DFT results

We ran DFT-r2SCAN on Al₂Mg₃Co₆Si [Immm] (P = 4.5 GPa) and found that its first-shell Mg bond distance (max.) is 2.844 Å and its ΔV/V is -2.595 %. We ran DFT-r2SCAN on Mg3Al2SiO8 [Cm] (-0.5% biaxial strain in the (010) plane) and found that its first-shell Mg bond distance (max.) is 2.028 Å and its out-of-plane strain ε⊥ for the (010) orientation is 0.393 %. We ran DFT-r2SCAN on MgCd2SnO4 [Imm2] (at 10 GPa) and found that its first-shell Mg bond distance (max.) is 1.987 Å and its ΔV/V is -22.82 %. We ran DFT-r2SCAN on MgCd₃S₂Te₂ [Pmm2] ((100) biaxial strain, ε = -0.8%) and found that its first-shell Mg bond distance (max.) is 2.760 Å and its out-of-plane strain ε⊥ for the (100) orientation is 0.796 %.